Within rev-vdW-DF2, Mo(PF3)6 adsorbed on Mo/N-terminated β-Mo2N(001) is found to have a d_max(Mo-P) within the adsorbate of 2.37 angstrom and a d_max(F-P) within the adsorbate of 1.60 angstrom.